Computed values

Task: estimate the r2SCAN+rVV10 result for the reaction Mo(CO)6 → MoC6O6* (in which the surface's O-H bond parts) on surface-hydroxylated (1̄11)-oriented monoclinic HfO₂ carrying 2.3 terminally bound and 2.3 bridged OH per nm² (1.31 nm² of surface per supercell).
Answer: length of the new C-O bond in the product 1.32 Å